DFT results

Within transition-state theory on HSE06-D3(BJ)//r2SCAN+rVV10, the reaction SnH4(g) + H* → SnH3* + H2(g) (exchange with a surface group; the molecule's Sn atom gives one of its own H atoms to the leaving group, and takes the surface's) at a surface Si atom at a step's edge on Si(001)-(2×1)-H surface with SB steps (unrebonded) (periodic surface cell, 4.73 nm²) (remark: not checked against measurements) is found to have a base-10 logarithm of the per-site rate (s⁻¹, per free site) of barrier crossing from the gas at 1 Torr and 400 °C of -8.8, a base-10 logarithm of the per-site rate (s⁻¹, per free site) of barrier crossing from the gas at 1 Torr and 600 °C of -5.7, a base-10 logarithm of the per-site rate (s⁻¹, per free site) of barrier crossing from the gas at 1 Torr and 800 °C of -3.7, a base-10 logarithm of the per-site rate (s⁻¹, per free site) of barrier crossing from the gas at 1 Torr and 1000 °C of -2.3, a log10 of the rate constant in s⁻¹ from the adsorbed state at 400 °C of -1.8 and a log10 of the rate constant in s⁻¹ from the adsorbed state at 600 °C of 1.7.

The reaction (O)2Sn(NMe2)2* + H2O → (O)2Sn(NMe2)(OH)* + HNMe2 (co-reactant's ligand exchange; following O-H* + Sn(NMe2)4 → O-Sn(NMe2)3* + HNMe2 and then O-H* + O-Sn(NMe2)3* → (O)2Sn(NMe2)2* + HNMe2; the grafted Sn is bonded to two O of the surface) on amorphous SiO$_2$ surface with 4.1 OH groups per square nanometer (slab area 1.45 nm² per cell) was studied in transition-state theory on HSE06-D3(BJ)//r2SCAN+rVV10 with a ωB97M-V cluster correction (remark: r2SCAN+rVV10 missed its lab check on barriers; one patch of a glass that a learned potential made; the products lie above the transition state), where its log10 reaction rate (s⁻¹ per free site, from the gas, 1 Torr, 100 °C) equals 3.3, its log10 reaction rate (s⁻¹ per free site, from the gas, 1 Torr, 200 °C) equals 2.9, its log10 reaction rate (s⁻¹ per free site, from the gas, 1 Torr, 300 °C) equals 2.7, its log10 reaction rate (s⁻¹ per free site, from the gas, 1 Torr, 400 °C) equals 2.5, its log10 of the rate constant (s⁻¹) for reaction from the adsorbed state at 100 °C equals 5.7 and its log10 of the rate constant (s⁻¹) for reaction from the adsorbed state at 200 °C equals 7.2.